Simulation summary

formula, space group, case, theory, result, measured
MgRu₅, "C2/m, #12", -, r²SCAN, formation energy 0.04 eV/atom, -
Zn₂NCl, "Pna2₁, #33", (010) surface, r²SCAN, surface energy 0.82 J/m2, -
CrHfTiO7, P-3, -, r²SCAN+rVV10, density 5.09 g/cm³; energy above competing phases 122 meV/atom; cohesive energy 6.26 eV/atom, -
BiAuSc2O6, Cm, -, r²SCAN+rVV10, formation energy -2.35 eV/atom, -
Rb₂SbCl₆, "P4/mmm, #123", -, HSEsol, net magnetic moment 0.00 μB/atom, -
MgTcO₃, "R-3, #148", -, r²SCAN, largest atomic moment 1.66 μB; magnetisation 0.00 T; lead of parallel spins over the best other order -115 meV per magnetic atom, -
Zn₃O₂Se, "P2₁, #4", -, r²SCAN+rVV10, volume 15.3 Å³/atom, -
CaB₆, "Pm-3m, #221", -, r²SCAN, density 2.46 g/cm³; cohesive energy 6.08 eV/atom; states at Fermi level 0.015 per eV per atom, density 2.43 g/cm³ (theoretical density)
NbCuSiSb, "P4/nmm, #129", -, r²SCAN+rVV10, density 7.24 g/cm³; energy above competing phases 147 meV/atom; cohesive energy 4.89 eV/atom; states at Fermi level 0.35 per eV per atom, -
pyrochlore Mn₂Sb₂O₇, -, -, r²SCAN+U, "gain of the lowest order found, collinear or not, over the try's own 0.0 meV per magnetic atom; gain of a non-collinear order with the crystal held 0.0 meV per magnetic atom; gain of a non-collinear order over the lowest collinear one 0.0 meV per magnetic atom; gain of a non-coplanar order over the lowest flat or collinear one 0.0 meV per magnetic atom; lead of the lowest order, collinear or not, over parallel spins 5 meV per magnetic atom; magnetisation with spins free to turn 0.00 T", -
LiMgSc₅V₂N₈, "R3m, #160", (0001) surface, r²SCAN, surface energy 0.79 J/m2, -
BaB₂C₂, "I4/mcm, #140", -, r²SCAN+rVV10, net magnetic moment 0.00 μB/atom, -
RePdP₂, "P2/m, #10", -, r²SCAN+rVV10, formation energy -0.37 eV/atom, -
RbMn₂AsTe, "I4mm, #107", -, HSE06, theoretical least direct gap 1.89 eV; theoretical band gap with spin-orbit coupling 1.75 eV, -
Y₂BiNiO₆, "P1, #1", -, r²SCAN+U+rVV10, energy above competing phases 77 meV/atom, -
SrAlSbO4, P-1, -, r²SCAN, volume 14.9 Å³/atom, -
K4Mg2OsNbO6F6, I4/mmm, -, r²SCAN+rVV10, shear modulus 79 GPa; Young's modulus 195 GPa, -
BaCuTiTe₃, "Cmcm, #63", (130) surface, PBEsol, work function 3.44 eV, -
Ba₂Sr₂BiSbTe, "P2₁2₁2₁, #19", -, r²SCAN+rVV10, "highest zone-centre line's slope with pressure 3.82 cm⁻¹ per GPa; highest zone-centre line's Grüneisen parameter 0.93; highest Raman-active line's slope with pressure 3.82 cm⁻¹ per GPa; least Grüneisen parameter of a zone-centre line above 50 cm⁻¹ 0.60; bulk modulus under hydrostatic pressure 31 GPa; highest vibration at Γ, without the longitudinal shift 128 cm⁻¹", -
Mn2Fe4O9, C2/c, -, r²SCAN+U, formation energy -1.78 eV/atom, -
Pr₃Ni₄As₄, "Immm, #71", "(015) surface, non-spin-polarized", r²SCAN, work function 4.02 eV, -
Th₂NiC, "Cmcm, #63", -, r²SCAN, shear modulus 44 GPa; Young's modulus 116 GPa, -
Ru₂IrO₆, "P2₁/c, #14", -, r²SCAN, largest atomic moment 0.74 μB; magnetisation 0.00 T; size of the spin polarisation at Fermi level 0.00 %; lead of parallel spins over the best other order -27.2 meV per magnetic atom, -
Mn2Ir, Cmcm, -, r²SCAN, largest atomic moment 3.68 μB; magnetisation 0.00 T; size of the spin polarisation at Fermi level 0.00 %; lead of parallel spins over the best other order -331 meV per magnetic atom, -